Simulation summary

When HfTi2N3 (space group C2/m) (+0.5% biaxial strain in the (010) plane) is calculated with PET-OMat-S (machine-learned potential), the volume is 10.5 Å³/atom.
We ran rev-vdW-DF2 on C4H8N10O8 (space group P-1) (remark: doubtful) and found that its mean electron mass is 4.63 m_e.
We ran GGA-PBEsol on hexagonal InGaO3 and found that its bulk modulus is 186 GPa.
When TaCu (space group P2_1/m) is calculated with HSE06 hybrid DFT (remark: without LO-TO splitting), the top optical phonon is 245 cm-1.
When RuNi2Pt2Pd (space group P4/mmm) (+1% biaxial strain in the (001) plane) is calculated with r2SCAN meta-GGA (remark: doubtful), the net moment is 0.26 μB/atom.
We ran WC on Ag3Cd (space group Pm-3m) and found that its density of states within about 0.2 eV of the Fermi level is 0.267 states/eV per atom and its mean Fermi velocity is 12.75 10⁵ m/s.
When TaCrIr6 (space group P4/mmm) is calculated with HSE06 hybrid DFT, the theoretical band gap is 0.00 eV.
We ran BEEF-vdW on Mn5Fe6Si (space group Immm) (remark: doubtful: it includes the strain energy of another functional's geometry) and found that its energy of formation is 0.00 eV/atom.